Simulation summary

formula, symmetry, system, method, remark, result
ordered InSe0.75S0.25, -, "neutral indium monovacancy (site 8 of 8) in a sheet, simulation box of 32 atoms", r2SCAN+rVV10, "doubtful: the cells may differ in a second way, such as a distortion that only some of them made, so their differences needn't come from the stated change", net spin magnetisation per cell 1 μB; largest local magnetic moment (spin contribution) 0.206 μB
orthorhombic Zn3S2Te, Imm2, -, GGA-PBEsol, -, lowest zone-center optical phonon frequency (negative if imaginary) 64.09 1/cm
monoclinic Sc3GaAl2N6, Cm, -, GGA-PBEsol, -, formation enthalpy -1.45 eV atom⁻¹
monoclinic Fe16IrAu, C2/m, -, MACE-MPA-0 (machine-learned potential), -, shear modulus (VRH average) 78.41 GPa; isotropic Young's modulus in the Voigt–Reuss–Hill (VRH) scheme 206.2 GPa; highest Γ-point phonon frequency of the simulation cell 261.6 1/cm; formation energy referenced to the I4/mmm phases of Fe8Ir and Fe8Au 4.524 meV per atom; Poisson's ratio (Voigt–Reuss–Hill average) 0.315; aggregate compressional wave velocity V_P 5.537 km/s
tetragonal Mo3Pt2Cu3, P-4m2, "neutral molybdenum-on-copper antisite (next to 4 Cu, 4 Mo and 4 Pt), simulation box of 32 atoms", optB86b-vdW, -, D(E) averaged from about 0.4 eV below to about 0.4 eV above E_F 0.658 states/eV per atom
tetragonal Mg4FeRh5, P4/mmm, "(101)-oriented surface, 9.0 Å thick film", HSE, -, net magnetization 0.56 Bohr magnetons per atom
PdP3, Im-3, -, r2SCAN-L, -, D(E) averaged from about 0.4 eV below to about 0.4 eV above E_F 0.404 states/eV per atom
monoclinic PtPd3Ni4, C2/m, -, BEEF-vdW, -, D(E) averaged from about 0.4 eV below to about 0.4 eV above E_F 1.468 states/eV per atom; largest local magnetic moment (spin contribution) 0.761 μB
monoclinic Y4SnTe4, C2/m, -, r²SCAN, -, min. internuclear distance 3.059 angstrom
ZrNiAuAl, P-6m2, -, HSE12s, -, D(E) averaged from about 0.4 eV below to about 0.4 eV above E_F 0.358 states/eV per atom
hexagonal NbAuAl, P-6m2, "(11-20)-oriented surface, 10.9 Å thick film", GGA-PBEsol, doubtful: the smearing may have much effect on the result, work function Φ 4.68 eV
rhombohedral CsInF3, R-3, "neutral indium monovacancy (site 1 of 2), simulation box of 30 atoms", r²SCAN, -, theoretical maximum gap around the Fermi energy 1.900 eV; theoretical energy separation between the highest filled and lowest empty states 0.000 eV
tetragonal WTi3C4, I4/mmm, "(100)-oriented surface, 10.7 Å thick film", HSE12s, doubtful: it includes the strain energy of another functional's geometry, E_surf 1.74 J/m2
MgZn3O4, P21/m, "(010) surface, 6.0 Å film", DFT-LDA, -, E_vac − E_CBM 4.36 eV
Ta2Nb10Sn3As, Pmmm, -, HSE, -, D(E) averaged from about 0.4 eV below to about 0.4 eV above E_F 0.749 states/eV per atom
MgHfZrAg, P4mm, "(110) surface, 4.5 Å film", r²SCAN, -, E_surf 1.48 J/m2